Computed values

## interface of Al0.8125Ga0.1875As0.625Sb0.375 with Al0.6875Ga0.3125As0.5P0.0625Sb0.4375, pseudomorphic on InP(001)
HSE06 + SOC results
conduction-band edge of Al0.6875Ga0.3125As0.5P0.0625Sb0.4375 above that of Al0.8125Ga0.1875As0.625Sb0.375: 0.051 eV
valence-band edge of Al0.8125Ga0.1875As0.625Sb0.375 above that of Al0.6875Ga0.3125As0.5P0.0625Sb0.4375: -0.071 eV
calculated bandgap of Al0.8125Ga0.1875As0.625Sb0.375: 1.522 eV
calculated bandgap of Al0.6875Ga0.3125As0.5P0.0625Sb0.4375: 1.503 eV

## YOF(0001)/TiS3(10-1) heterointerface
r2SCAN+rVV10 with HSE06 band edges results
valence-band edge of YOF above that of TiS3: -2.12 eV
conduction-band edge of YOF above that of TiS3: 3.45 eV